Simulation summary

Mg3Cr6Pt5Cd (space group R3m) was studied in GGA-PBE, where its volume equals 19.2 Å3/atom.
Within GGA-PBE, InGaAl2P4 (space group P-42m) (-3.6% uniaxial strain along [001]) is found to have a volume of 21.8 Å3/atom.